Simulation summary

Pd5Au2O8 in P-1, (001) surface / DFT-r2SCAN / work function 6.38 eV
AlBO3 in C2/m, no. 12, temperature: 300 / Boltzmann equation in r2SCAN / mean lattice thermal conductivity in r2SCAN at 300 K 45.0 W/(m K) / lattice thermal conductivity in its worst direction at 300 K by the Boltzmann equation in r2SCAN 23.71 W/(m K) / ratio of the best direction's lattice thermal conductivity to the worst's at 300 K by the Boltzmann equation in r2SCAN 2.37 / mean width of the phonons, as a share of their frequency, at 300 K by the Boltzmann equation in r2SCAN 0.70 % / share of the lattice thermal conductivity that is tunnelling between modes at 300 K by the Boltzmann equation in r2SCAN 1.00 %
HgGa2GeAs4 (102) in I-4, no. 82 / DFT-r2SCAN / surface energy 0.56 J/m²
ZnPdIn2Te4 (112) in I-42m, no. 121 / DFT-r2SCAN / surface energy 0.29 J/m²
TiTa10Nb3C7 in P3 / DFT-r2SCAN / bulk modulus 257 GPa
Au2SbAsTe2 in P2_1/c, no. 14, temperature: 600, bands: hse06, carriers: electrons, doping: 19 / perturbation theory (r2SCAN) / electronic permittivity, as AMSET was given it 33.0
CsNbB2O6 in Pmn2_1, no. 31 / DFT-HSE06 / calculated least direct gap 5.08 eV / calculated band gap with spin-orbit coupling 4.81 eV
Li2LaY2Ga in P4/mmm / DFT-r2SCAN / formation energy -0.16 eV per atom
TiV6O8 in I-42m / r2SCAN+U / volume 10.5 Å³ per atom
Li2TaNbO6 in R3, no. 146 / DFT-HSE06 / formation energy -2.73 eV per atom
BaZn2P2 in P-3m1, no. 164 / DFT-r2SCAN / energy above competing phases 43 meV/atom
Cs2CdSiSe4 in C2/c, no. 15 / r2SCAN+rVV10 / volume 33.2 Å³ per atom
Sc3ZrN4 in Cmmm, no. 65 / DFT-r2SCAN / formation energy -2.17 eV per atom
ZnGa2GeN4 in Pmn2_1, no. 31, temperature: 300 / Boltzmann equation in PET-MAD, on a structure that the potential relaxed and DFT didn't / share of the lattice thermal conductivity that is tunnelling between modes at 300 K by the Boltzmann equation in a learned potential 0.25 % / share of the heat-carrying phonons' scattering that is by four-phonon collisions at 300 K by the Boltzmann equation in a learned potential 3.6 % / free path beyond which half of the heat is carried at 300 K by the Boltzmann equation in a learned potential 502.6 nm / lattice thermal conductivity along a at 300 K by the Boltzmann equation in a learned potential 90.75 W/(m K) / lattice thermal conductivity along b at 300 K by the Boltzmann equation in a learned potential 96.22 W/(m K) / lattice thermal conductivity along c at 300 K by the Boltzmann equation in a learned potential 92.16 W/(m K)
SrPbLuTaO6 in P2_1, no. 4 / DFT-r2SCAN / volume 14.1 Å³ per atom
Lu3As2Se in Immm, no. 71 / r2SCAN+rVV10 / volume 22.3 Å³ per atom